DFT results

* cubic K₂HfNbO₆ in Fm-3m: r²SCAN DOS near E_F (about ±0.4 eV) 0.480 states/eV per atom
* trigonal Hf₃Zr₃IrSb₂ in P31m, neutral zirconium on the hafnium site, 27-site supercell, all Δμ = 0 relative to the elemental phases: r2SCAN+SOC (remark: doubtful: it includes the strain energy of another functional's geometry) defect formation energy -0.06 eV
* cubic K₂NaCrH₆ in Fm-3m, neutral native chromium interstitial, 30-site supercell, all Δμ = 0 relative to the elemental phases: PET-OMat-S+D3(BJ) (machine-learned potential) (remark: doubtful: the cell, or its vacuum, may be too small for this result) defect formation energy 3.55 eV
* monoclinic BaSrRhO₃ in C2/m: HSE06 DOS near E_F (about ±0.4 eV) 0.255 states/eV per atom
* plumboselite (Pb₃SeO₅), selenium-site tellurium, substituted fraction x = 1/4: MS-PBEl (remark: doubtful: it includes the strain energy of another functional's geometry) substitution energy E_sub -0.40 eV
* orthorhombic Zr₅Ge₃ in Fmmm, germanium-site silicon (9-fold site), substituted fraction x = 1/12: GAM DOS near E_F (about ±0.4 eV) 0.897 states/eV per atom
* In6Se7S in R-3m, middle pair: LDA DOS near E_F (about ±0.4 eV) 0.181 states/eV per atom
* Au4InBiSb2 in I4/mmm: HSE06 DOS near E_F (about ±0.4 eV) 0.401 states/eV per atom
* tetragonal WPd₈ in I4/mmm: PET-OMAD-S (machine-learned potential) modulus of rigidity (Hill average) 74.27 GPa, isotropic Young's modulus in the Voigt–Reuss–Hill (VRH) scheme 199.1 GPa, stiffness matrix element C11 321.4 GPa, stiffness matrix element C12 124.3 GPa, stiffness matrix element C13 176.6 GPa, stiffness matrix element C33 275.0 GPa
* cubic Mg₃NiO₄ in Pm-3m, nickel-site iron, substituted fraction x = 1/8: r²SCAN (remark: doubtful: the run may have ended in a false, metastable or unconverged electronic or spin state) substitution energy E_sub 0.50 eV
* MgCdTe2 in Pmc21, Bi substituting for Mg, 1 in 8: r2SCAN+D4 total spin magnetic moment of the cell 1 μ_B, largest on-site spin moment 0.430 μ_B
* monoclinic LaYTa₂O₈ in C2: r²SCAN unit-cell edge length a 7.118 angstrom, lattice parameter b 11.21 angstrom, unit cell dimension c 5.115 angstrom
* Sc2S3 in Fddd, La substituting for Sc (site 2 of 2), 6.25% La: HSE06 calculated largest energy gap near the Fermi level 2.083 eV, calculated energy gap between occupied and unoccupied states 2.083 eV; vs expt.: undoped Sc2S3 (Fddd): band gap = 2.8 eV
* (100) orthorhombic Ba₃In₂Ge₂ surface in Immm, slab thickness = 6.7 Å: WC (remark: doubtful: it includes the strain energy of another functional's geometry) γ_surf 0.77 J m⁻²
* ScTi4Ir5 in P4/mmm: HSEsol calculated electronic band gap 0.00 eV
* (100) orthorhombic NbRhNi₂ surface in Pmmn, slab thickness = 8.5 Å: PBEsol work function φ 5.06 eV
* hexagonal Pd₃Ga in P6₃/mmc: PBEsol calculated density 11.22 g/cc, average distance from each atom to its closest neighbor 2.698 angstrom, unit-cell edge length a 5.511 angstrom, unit cell dimension c 4.378 angstrom, Ga–neighbour distance averaged over the 12 closest atoms 2.727 angstrom
* tetragonal BiOCl in P4/nmm, sheet, 1 layer: LDA harmonic average of the effective mass of holes over crystal directions 0.684 m_0
* cubic Hf₃Zn₃N in Fd-3m, hafnium-site lead, substituted fraction x = 1/12: PBEsol substitution energy E_sub 3.32 eV
* tetragonal NaHg₂GaO₄ in I-42m: TASK m_e* 0.21 m_0
* KBaSb in P63/mmc, (11-20) surface, 8.9 Å film: PBEsol+D3 (remark: doubtful: it includes the strain energy of another functional's geometry) γ_surf 0.56 J m⁻²
* monoclinic Ba₂Zn₂Al in C2/m, zinc-site silver (9-fold site), substituted fraction x = 1/12: PBEsol substitution energy E_sub -0.15 eV
* Sc3SiSe2 in C2/c, (010) surface, 5.7 Å film: r2SCAN+SOC DOS near E_F (about ±0.2 eV) 0.551 states/eV per atom
* Ca2Pd6Sb in C2/m, (001) surface, 12.1 Å film: r²SCAN γ_surf 1.08 J m⁻²
* rhombohedral CdPbO₃ in R-3: PBEsol ΔH_f -1.00 eV per atom
* monoclinic Ca₅ZnO₆ in C2/m: LDA m_e* 0.40 m_0
* (010) orthorhombic Ti₃Sn surface, slab thickness = 10.4 Å: rev-vdW-DF2 DOS near E_F (about ±0.2 eV) 1.416 states/eV per atom
* CrSbS3 in Pnma, (001) surface, 6.3 Å film: HSE12 total magnetic moment per atom 0.60 μ_B/atom
* Re2SSe2Te in P-1, sheet, 1 layer: HSE06+D3 cleaving energy 0.31 J m⁻²
* (001) orthorhombic IrAl₂ surface in Cmcm, slab thickness = 17.8 Å: r²SCAN γ_surf 1.83 J m⁻²
* (100) orthorhombic LaPtGa₂ surface in Cmcm, slab thickness = 8.7 Å: HSE06 work function φ 3.58 eV
* rhombohedral Hg₃ZnSe₂Te₂ in R3m, neutral mercury monovacancy (site 3 of 3), 32-atom supercell: r²SCAN mean outward displacement of first-shell atoms from the defect site -0.314 angstrom, maximum change in position of a host atom 0.330 angstrom